Calculated properties

Calculations on a free-standing (100) slab of tetragonal (P42/nmc) ZrO2 with 8 cation layers (Miller indices referred to a 3.6 × 3.6 × 5.2 Å cell, 1 HF adsorbed per 37 Å² surface cell on each side) with one-shot HSE06 on r2SCAN+rVV10 orbitals and geometries (remark: not checked against measurements; sensitive to the arrangement of H; the k-mesh can miss a band edge) yield an ionisation energy (mean of both faces) of 8.35 eV, an electron affinity (mean of both faces) of 2.58 eV and a calculated band gap (counting any surface states) of 5.77 eV. With r2SCAN+rVV10, we obtain for a free-standing (010) film of 6 cation layers cut from polar orthorhombic (Pca21) Hf0.5Zr0.5O2 (polar axis c, Hf and Zr in alternate planes, in-plane lattice relaxed, with areas as cut, bare) (remark: not checked against measurements; the k-mesh can miss a band edge) an ionisation energy (mean of both faces) of 7.45 eV, an electron affinity (mean of both faces) of 3.29 eV and a calculated band gap (counting any surface states) of 4.16 eV. With r2SCAN+rVV10, we obtain for a Pbcn HfO2 (100) slab in vacuum (5 cation layers) (Miller indices referred to a 4.9 × 5.7 × 5.2 Å cell, clean surface) (remark: the same calculation in HSE06 missed its lab check; the k-mesh can miss a band edge) an ionisation energy (from the bulk band edge, mean of both faces) of 8.15 eV.